When a bilayer of H-MoSTe (S-Mo-Te from the bottom) sliding from AbA BaB to AbA CbC stacking (stacking listed bottom to top, anions in uppercase) is calculated with LDA (remark: not checked against measurements; rough, as the gap is nearly or fully closed), the change in the electrostatic potential step (top vacuum minus bottom vacuum) is -90.3 mV, the switchable 2D polarisation (half the magnitude of the change in vertical dipole per unit area) is 0.400 pC/m, the interlayer sliding barrier starting from the AbA BaB configuration is 41.02 meV per unit cell, the sliding energy barrier per unit area from AbA BaB stacking is 4.371 meV Å⁻², the barrier to interlayer slip out of AbA CbC stacking is 3.35 meV per unit cell and the ideal interlayer shear strength for sliding from AbA BaB stacking is 864 MPa.
We ran HSE06-D3(BJ) on r2SCAN+rVV10 geometries on ZrSSe on HfSe2 with the Se plane at the interface (Se-Zr-S upward), sliding from AbC AcB to AbC BaC stacking (bottom-up stacking notation, uppercase anions, strained into a commensurate 1×1 cell) (remark: not checked against measurements) and found that its change in the electrostatic potential step (top vacuum minus bottom vacuum) is -114.9 mV and its switchable 2D polarisation (half the magnitude of the change in vertical dipole per unit area) is 0.509 pC/m.
We ran HSE06-D3(BJ) on r2SCAN+rVV10 geometries on two MoSSe layers sliding from AbA BcB to AbA CaC stacking, the top one S-Mo-Se and the bottom one Se-Mo-S from below (ε_xx = ε_yy = +2%, atomic planes listed from the bottom, A/B/C for anions and a/b/c for cations) (remark: not checked against measurements) and found that its change in the electrostatic potential step (top vacuum minus bottom vacuum) is 128.8 mV and its switchable 2D polarisation (half the magnitude of the change in vertical dipole per unit area) is 0.570 pC/m.
When a parallel bilayer of CdI2-type ZnBr2 on GaSe sliding from AbbA BcA to AbbA CaB stacking (bottom-up stacking notation, uppercase anions, strained into a commensurate 1×1 cell) is calculated with HSE06-D3(BJ) on r2SCAN+rVV10 geometries (remark: not checked against measurements), the change in the electrostatic potential step (top vacuum minus bottom vacuum) is 15.3 mV and the switchable 2D polarisation (half the magnitude of the change in vertical dipole per unit area) is 0.068 pC/m.